First-principles data

formula	case	functional	remark	result
α-quartz SiO$_2$(0001) surface at a geminal hydroxyl coverage of 9.7 nm⁻²	C atom (in a molecule with no bond to the surface; bonded to 3 H and C; one of 2 alike) of intact adsorbed iPrOH, surface coverage 0.70 nm⁻²	r2SCAN ΔSCF on r2SCAN+rVV10 geometries	not checked against measurements	C 1s core-level shift (CLS) relative to C bonded to 3 H and C in gas-phase iPrOH, averaged over 2 such atoms -0.33 eV; initial-state part of the C 1s shift (relative to C bonded to 3 H and C in gaseous iPrOH, a mean over 2 such atoms) 0.38 eV; final-state (screening) part of the C 1s shift (relative to C bonded to 3 H and C in gaseous iPrOH, a mean over 2 such atoms) -0.71 eV
hydroxylated monoclinic HfO2(-111), with 2.3 terminal OH and 2.3 bridging OH per nm²	C atom (in C6H17HfN2; bonded to 3 H and N; one of 2 alike) of the adsorbed product of the step O-Hf(NEtMe)3* → O-HfH(NEtMe)2* + MeN=CHMe (earlier: Hf(NEtMe)4 binds at O-H and loses NEtMe as HNEtMe), coverage 0.76 per nm²	PBEsol ΔSCF on r2SCAN+rVV10 geometries	not checked against measurements; the product may have lower forms	C 1s binding-energy shift relative to gas-phase Hf(NEtMe)4 (C bonded to 3 H and N), averaged over 4 atoms of this kind -0.26 eV